Calculated properties

1. NaCd2Zn2As3 (#166): DFT-r2SCAN bulk over shear modulus 1.79, longitudinal sound speed 3.80 km/s, transverse sound speed 2.15 km/s, mean sound speed 2.39 km/s, Debye temperature 251 K, minimum lattice thermal conductivity 0.56 W/(m K)
2. Ho4NiB14 (#128): DFT-r2SCAN (remark: metallic, and in good metals electrons carry most of the heat) bulk over shear modulus 1.17, longitudinal sound speed 7.43 km/s, transverse sound speed 4.70 km/s, mean sound speed 5.17 km/s, Debye temperature 711 K, minimum lattice thermal conductivity 2.0 W/(m K)
3. Ca2YTaO6 (P21/c): DFT-r2SCAN bulk over shear modulus 1.84, longitudinal sound speed 6.83 km/s, transverse sound speed 3.83 km/s, mean sound speed 4.27 km/s, Debye temperature 539 K, minimum lattice thermal conductivity 1.5 W/(m K)
4. ordered In0.8Ga0.2 (#2): DFT-r2SCAN (remark: metallic, and in good metals electrons carry most of the heat) bulk over shear modulus 6.75, longitudinal sound speed 2.62 km/s, transverse sound speed 0.92 km/s, mean sound speed 1.05 km/s, Debye temperature 107 K, minimum lattice thermal conductivity 0.29 W/(m K)
5. La4PdPTe2 (P2/m): r2SCAN+rVV10 (remark: metallic, and in good metals electrons carry most of the heat) bulk over shear modulus 2.55, longitudinal sound speed 3.88 km/s, transverse sound speed 1.97 km/s, mean sound speed 2.21 km/s, Debye temperature 210 K, minimum lattice thermal conductivity 0.44 W/(m K)
6. Ba2Ru2Si2C (#12): DFT-r2SCAN (remark: metallic, and in good metals electrons carry most of the heat) bulk over shear modulus 1.78, longitudinal sound speed 4.41 km/s, transverse sound speed 2.50 km/s, mean sound speed 2.78 km/s, Debye temperature 293 K, minimum lattice thermal conductivity 0.66 W/(m K)
7. Nb3Fe7CoAl (P3m1): DFT-r2SCAN (remark: metallic, and in good metals electrons carry most of the heat) bulk over shear modulus 2.04, longitudinal sound speed 6.06 km/s, transverse sound speed 3.30 km/s, mean sound speed 3.68 km/s, Debye temperature 462 K, minimum lattice thermal conductivity 1.3 W/(m K)
8. La3RhSe2 (#139): r2SCAN+rVV10 (remark: metallic, and in good metals electrons carry most of the heat) bulk over shear modulus 2.15, longitudinal sound speed 4.06 km/s, transverse sound speed 2.18 km/s, mean sound speed 2.43 km/s, Debye temperature 239 K, minimum lattice thermal conductivity 0.51 W/(m K)